Simulation summary

Within DFT (r2SCAN), the V_O-2H complex in a-InGaO with In:Ga = 3:1 (site-averaged) (remark: a learned potential made the glass; not checked against measurements) is found to have a reaction energy per H of filling the vacancy from H2 gas (negative if favourable) (charge 0 when empty and 0 when filled, Fermi level at the conduction band minimum) of 0.18 eV and a reaction energy per H of filling the vacancy from H2 gas (negative if favourable) (charge +2 when empty and 0 when filled, Fermi level at the conduction band minimum) of 0.70 eV.
one Mo atom on free-standing graphene with a single C vacancy under 6% biaxial tensile strain (relaxed adsorption geometry) was studied in r2SCAN+rVV10 (remark: this method missed its lab check), where its distance from the sheet's mid-plane equals 1.03 Å.
Within harmonic transition-state theory on RPBE//rev-vdW-DF2, the reaction Ru(C2H5)Cp(CO)2* → Ru(cyclo[CCHCHCHCH])(C2H5)(CO)2* + H* on Ru(0001) precovered with 1.3 (Cp) per nm² (periodic surface cell of 1.59 square nanometres) (remark: may be too fast, as any rise to the separated fragments isn't counted) is found to have a log10 of the forward rate constant in s⁻¹ (200 °C) of 8.4, a log10 of the forward rate constant in s⁻¹ (300 °C) of 9.0, a log10 of the forward rate constant in s⁻¹ (400 °C) of 9.5 and a log10 of the reaction probability per collision from the gas (300 °C, if the layer doesn't block it) of -8.4.
Within r2SCAN+rVV10, the band of the O-H stretch of hydrogen-bonded OH bonded to Si (the 2nd highest in wavenumber of 3 such; one mode per cell) at the reacting site after the step O-H* + SiMe2(NMe2)2 → O-SiMe(NMe2)2* + CH4 on amorphous SiO$_2$ surface carrying 4.1 × 10¹⁴ OH/cm² (slab model with a cell area of 1.5 nm²) (remark: one small patch, and a learned potential made the glass; the product may have lower forms) is found to have a mean length of the stretching bonds of 0.982 Å, a Cartesian force constant between the bond's two atoms (along the bond) of 39.4 eV/Å² and a hydrogen-bond length from H to O of 1.67 Å.
An O atom (bonded to 2 In and 1 Ga; 3.92 Å from the defect) at interstitial H (charge -1; as H on metal; nearest metals In at 1.9 Å, In at 1.9 Å, Zn at 3.0 Å, Ga at 3.3 Å and In at 3.4 Å) in a-In–Ga–Zn–O with cation ratio In:Ga:Zn = 2:2:1 was studied in DFT (r2SCAN) (remark: such values missed their lab check; a learned potential made the glass; usually not the lowest form at this charge), where its quadrupole coupling C_Q of ¹⁷O equals -3.61 MHz and its field-gradient asymmetry η equals 0.60.
Within HSE06 ΔSCF, a C atom (bonded to 1 H at 1.10 Å and 3 Si at 1.92 to 2.15 Å; 2.2 Å from the defect's centre; 0.9 Å into the amorphous SiO2 from the interface at the Si face (0001) of 4H-SiC) at an O vacancy (charge +2; 2.0 Å into the amorphous SiO2 from the interface at the Si face (0001) of 4H-SiC) in a stack of nitrided SiO2 on the polar faces of 4H-SiC (remark: atoms' shifts narrowly missed their lab check; one small model of the interface; atoms move off their sites) is found to have a core-level C 1s binding-energy shift (relative to the same atom without the defect) of 0.94 eV.
WP2 in Cmc21 (r2SCAN structure, axes a < c < b) was studied in r2SCAN + SOC, where its ballistic conductance per area (across the (001) plane) equals 0.211 ×10¹⁵ S/m², its ballistic conductance per area (across the (100) plane) equals 0.192 ×10¹⁵ S/m², its ballistic conductance per area (across the (010) plane) equals 0.111 ×10¹⁵ S/m², its ballistic conductance per area (across the (110) plane) equals 0.188 ×10¹⁵ S/m², its ballistic conductance per area (across the (101) plane) equals 0.191 ×10¹⁵ S/m² and its ballistic conductance per area (across the (011) plane) equals 0.205 ×10¹⁵ S/m².
the gas-phase reaction [RhCl(cod)]2 → 2 RhCl(cod) (cod: 1,5-cyclooctadiene) was studied in a collision-limit estimate on PBE0-D3(BJ) (remark: not checked against measurements), where its log10 of an upper bound on the high-pressure rate constant in s⁻¹ (200 °C) equals -4.2, its log10 of an upper bound on the high-pressure rate constant in s⁻¹ (300 °C) equals 0.1 and its log10 of an upper bound on the high-pressure rate constant in s⁻¹ (400 °C) equals 3.2.
The band of the bend of OH bonded to two Al (the highest in wavenumber of 4 such; one mode per cell) at the reacting site after the step O-H* + MoOCl4 → O-MoOCl3* + HCl on OH-terminated α-Al$_2$O$_3$(0001) with 15.3 bridging OH nm⁻² (slab model with a cell area of 1.4 nm²) was studied in rev-vdW-DF2 (remark: such values missed their lab check in r2SCAN+rVV10; the product may have lower forms), where its harmonic wavenumber equals 971 cm-1.
Within PBEsol on r2SCAN+rVV10 geometries, a shorted PbTiO$_3$ FeCAP (P4mm phase, (001) orientation) with SrO-terminated SrRuO$_3$(001) on both sides (17 cation planes thick, ending in TiO2, cubic perovskite SrRuO3 strained to fit the film, abrupt single-domain model, with Sn in place of all the outermost cations at its top interface) (remark: not checked against measurements; sensitive to spin; a band edge is near the Fermi level in r2SCAN+rVV10, so carriers may spill into the film; carriers spilled into the film in r2SCAN+rVV10, so barriers and fields reflect a pinned band edge, not the interface; such voltages were far off in lab checks, mostly with the wrong sign) is found to have a built-in voltage (top electron barrier minus bottom, at zero displacement field) of -0.23 V.
One Cl2 molecule in amorphous porous organosilicate (SiCOH) with a 2:3 molar ratio of methyl groups to silicon (Si$_{27}$C$_{18}$O$_{45}$H$_{54}$ structural model) (most stable site in a single supercell, center 3.02 Å from the nearest unperturbed host atom, shortest guest–host distance d(Cl–O) = 2.69 Å) was studied in PBE0-D3(BJ) on r2SCAN+rVV10 geometries (remark: not checked against measurements; the glass is a bond-switching model; for the intact gas, which may also react with the glass), where its solution energy (from the free gas, negative if bound) equals -0.42 eV.
Within harmonic transition-state theory on rev-vdW-DF2, SiH$_2$N(CH$_3$)$_2$* -> SiHN(CH$_3$)$_2$* + H* on RhSi(011) with the MnP structure, Si-terminated, in the b < a < c setting (remark: this method missed its lab check on barriers) is found to have a log10 of the forward rate constant in s⁻¹ (200 °C) of 8.6, a log10 of the forward rate constant in s⁻¹ (300 °C) of 9.4, a log10 of the forward rate constant in s⁻¹ (400 °C) of 10.0 and a log10 of the backward rate constant in s⁻¹ (300 °C, per site at unit coverages) of 9.7.
Within PBE0-D3(BJ), the gas-phase reaction TaF3 → TaF2 + F (remark: a ground state's spin is unsure) is found to have a reaction enthalpy at 298 K of 601.9 kJ/mol and a reaction entropy at 298 K and 1 bar of 146 J/(mol K).
Within HSE06 (partly with r2SCAN force constants) + T-matrix and Boltzmann transport, a H interstitial in B1 MgO (1E20 defects/cc, defect charge +1, free-carrier scattering off) (remark: the same calculation in r2SCAN missed its lab check on dopants that give free carriers; the defect's scattering is probably a little low) is found to have a lattice thermal conductivity at 300 K (free paths limited by boundaries to 20 nm) of 17.2 W/(m K), a lattice thermal conductivity at 300 K (free paths limited by boundaries to 100 nm) of 26.6 W/(m K) and a lattice thermal conductivity at 300 K (free paths limited by boundaries to 1000 nm) of 35.3 W/(m K).
Within LAK on r2SCAN geometries, a Ga atom (neighbours O at 1.82, 1.86 and 1.94 Å; nearest metal Zn at 2.96 Å; 1.9 Å from the defect) with the most spin in its sphere at an O vacancy (charge +1; the missing O was bonded to 2 Ga and 1 Zn; nearest metals Ga at 1.9 Å, Zn at 2.0 Å, Ga at 2.2 Å, Ga at 3.2 Å and Ga at 3.5 Å) in Ga-Zn-O in the amorphous phase (Ga:Zn at. ratio 2:1) (remark: a learned potential made the glass; this form is never the stable one in HSE06) is found to have a net s spin on the atom (in its PAW sphere) of 0.144 electrons, a net p spin on the atom (in its PAW sphere) of 0.122 electrons and a net d spin on the atom (in its PAW sphere) of 0.003 electrons.
the gas-phase unimolecular decomposition of the GeH$_3$Cl cation to GeH$_3$ + Cl⁺ was studied in ωB97M-V//ωB97X-D3(BJ) (remark: not checked against measurements), where its dissociation energy at 0 K equals 6.12 eV.
the aqueous equilibrium [MoO4]²⁻ + C2H5NO2 ⇌ [MoO3(C2H4NO2)(OH)]²⁻ (ligand, in any protonation state: glycinate) was studied in ωB97M-V/C-PCM//B3LYP-D4 with no outer waters (remark: not checked against measurements, and ωB97M-V/SMD's mean absolute error on binding constants is 8.1 log units), where its log10 of the equilibrium constant at 25 °C equals 1.4.
a Pca2_1 Hf$_{0.5}$Zr$_{0.5}$O$_2$ (100) slab in vacuum (6 cation layers) (polarization along the c axis, alternating Hf/Zr layers, coverage of 3 H$_2$O per 26 Å² on each surface) was studied in HSE06 on r2SCAN+rVV10 geometries (remark: this method missed its lab check; some molecules are loosely bound and turn easily; sensitive to the arrangement of H; the k-mesh can miss a band edge), where its ionisation energy (from the bulk band edge, polarization's positive face) equals 6.00 eV and its ionisation energy (from the bulk band edge, polarization's negative face) equals 7.33 eV.
Within DFT (LDA), polar orthorhombic (Pca21) HfO2 with Ti on 9.38% of the cation sites (stress-free, one quasi-random Hf29Ti3O64 cell, uniform polarization reversal with the polar and spacer layers swapping roles) (remark: not checked against measurements) is found to have a switching barrier of 102.4 meV per formula unit, an energy of the reversed state relative to the start, with the dopants left in place of 0.1 meV per formula unit and a spontaneous polarization (half the charge switched along c) of 57.2 μC/cm².
the BO(a) → B(a) + O(a) dissociation step on the Si-terminated (112) facet of tetragonal WSi$_2$ was studied in RPBE//rev-vdW-DF2 (remark: not checked against measurements; an adsorbed atom has sunk below the surface; the surface itself rearranges), where its reaction energy (each species adsorbed separately) equals 0.47 eV.
Within LAK ΔSCF on r2SCAN geometries, an O atom (of a hydroxyl; neighbours Ga at 1.93 Å (which has 5 O), In at 2.08 Å (6 O); H at 0.979 Å; 0.98 Å from the defect) at interstitial H (charge -1; as a hydroxyl; nearest metals Ga at 2.4 Å, In at 2.7 Å, In at 2.9 Å, Zn at 2.9 Å and In at 3.1 Å) in amorphous In-Ga-Zn oxide (In:Ga:Zn = 2:1:1) (remark: a learned potential made the glass; the structure isn't a minimum in HSE06; it may ionize in a larger cell; metals trap two of the electrons, and in HSE06 such forms are almost never as stable as charge +1; includes a lasting rearrangement of the glass; without the cell's charged background, about 0.2 eV higher per unit of positive charge) is found to have a core-level O 1s binding-energy shift (relative to its element's mean in the defect-free film) of 1.33 eV.
Within r2SCAN+rVV10, wurtzite Al$_{0.546}$Sc$_{0.454}$N, 180° domain wall, (10$\bar{1}$0) wall plane (zigzag inversion domain boundary (IDB*), single random configuration of 216 sites) is found to have a mean bond length of Al (inside a domain) of 1.916 Å, a mean bond length of Sc (inside a domain) of 2.102 Å, a mean bond length of Al (at the wall) of 1.913 Å and a mean bond length of Sc (at the wall) of 2.108 Å.
Substitutional B on the Hf site in tetragonal HfO$_2$ was studied in hybrid DFT (HSE06) (remark: this charge state isn't settled), where its distance from the B atom to its nearest neighbour, O (charge +3) equals 1.36 Å, its displacement of the B atom from the lattice site (charge +3) equals 1.25 Å, its distance from the B atom to its nearest neighbour, O (charge +2) equals 1.40 Å, its displacement of the B atom from the lattice site (charge +2) equals 1.22 Å, its distance from the B atom to its nearest neighbour, O (charge -1) equals 1.35 Å and its displacement of the B atom from the lattice site (charge -1) equals 1.34 Å.
Within LAK on r2SCAN geometries, an O atom (bonded to 3 In and 1 Ga at 2.12 to 2.27 Å) in amorphous In-Ga oxide (In:Ga = 1:1) (defect-free, quenched sample 2) (remark: such values missed their lab check; a learned potential made the glass) is found to have a quadrupole coupling C_Q of ¹⁷O of -2.21 MHz.
Within r2SCAN on r2SCAN+rVV10 geometries, a surface As atom (bonded to Ga, and to 2 O of the adsorbate; 1.4 Å above the adsorbate-free surface's top heavy atom) beside reacted O3 (split into O2 (on As and Ga) and O (on Ga)) on bare GaAs(110) (coverage 0.74 per nm²) (remark: other products may be lower; less sure, as electrons probably drifted into a level that the hole pulls down) is found to have a Bader charge of As (with the core hole, counting its charge) of 0.68 e.
Within r2SCAN + a Boltzmann size-effect model, ordered PtCd$_{0.5}$Zn$_{0.5}$ in P4/mmm, No. 123 ((110) single crystal, transport along [1$\bar{1}$0], fully diffuse surface scattering (p = 0)) (remark: not checked against measurements; its bulk resistivity comes from a calculation that missed its lab check) is found to have a square-wire resistivity at 295 K (5 nm wide) of 29.8 μΩ cm, a square-wire resistivity at 295 K (10 nm wide) of 16.9 μΩ cm and a square-wire resistivity at 295 K (20 nm wide) of 10.3 μΩ cm.
Within LAK with a full core hole on r2SCAN geometries, an O atom (neighbours Ga at 1.82 Å (which has 4 O), Zn at 1.94 Å (4 O), Zn at 1.98 Å (4 O); 2.89 Å from the defect) at an O vacancy (charge +2; the missing O was bonded to 3 Ga; nearest metals Ga at 2.3 Å, Ga at 2.6 Å, Ga at 2.8 Å, Ga at 2.8 Å and Zn at 2.9 Å) in a-In–Ga–Zn–O with cation ratio In:Ga:Zn = 1:3:2 (remark: such values missed their lab check; a learned potential made the glass) is found to have a shift of the onset of the O K-edge absorption (relative to the same atom without the defect) of -0.02 eV and a shift of the centroid of the O K-edge absorption (relative to the same atom without the defect) of -0.21 eV.
Within transition-state theory with Eckart tunneling on ωB97M-V//ωB97X-D3(BJ), the gas-phase ligand exchange Ir(acac)(CO)2 + SiH(CH3)3 → IrH(CO)2 + Si(CH3)3(OC(CH3)(CHC(CH3)(O))) (acac: acetylacetonate) (remark: not checked against measurements) is found to have a log10 of the reaction probability per collision (100 °C, high-pressure limit) of -19.6, a log10 of the reaction probability per collision (200 °C, high-pressure limit) of -16.7, a log10 of the reaction probability per collision (300 °C, high-pressure limit) of -14.9 and a log10 of the reaction probability per collision (400 °C, high-pressure limit) of -13.5.
Within optB88-vdW//rev-vdW-DF2, AlHCl* → AlCl* + H* on Ni(111) (remark: this method puts whole depositions too far uphill) is found to have a reaction energy (each species adsorbed separately) of -0.81 eV.
Within hybrid DFT (HSE06), a F interstitial next to substitutional O on the N site in wurtzite GaN in P6$_3$mc, No. 186 (charge +1, spin 1/2, about C1 symmetry, nucleus: Ga with 4 N at 1.89 to 1.95 Å, 1.89 Å from the atom with the most spin) (remark: this charge is never the stable one; the isotropic part lacks core polarization) is found to have an isotropic ⁶⁹Ga hyperfine coupling a of -106 MHz and an axial ⁶⁹Ga hyperfine coupling b (A∥ = a + 2b) of 2.12 MHz.
Within LAK on r2SCAN geometries, a Zn atom (bonded to 4 O; 2.39 Å from the defect) at interstitial H (charge +1; as a hydroxyl; nearest metals Ga at 2.3 Å, Zn at 2.4 Å, Ga at 2.8 Å, In at 3.1 Å and Zn at 3.2 Å) in a-In–Ga–Zn–O with cation ratio In:Ga:Zn = 4:2:3 (remark: such values missed their lab check; a learned potential made the glass) is found to have a quadrupole coupling C_Q of ⁶⁷Zn of 19.8 MHz.
N on S's site in 2H-MoS2 in P63/mmc (2H polytype, at the measured lattice, charge 0, C3v symmetry) was studied in DFT (r2SCAN), where its mean distance from N to 3 Mo neighbours (for the defect's N) equals 2.006 Å and its net spin moment equals 1 μB.